- ThNiBa₂O₆ (C2/m): DFT (r2SCAN) E_f -2.75 eV atom⁻¹
- Ni₃Te₅ (P6₃/mmc): r2SCAN+rVV10 E_f -0.23 eV atom⁻¹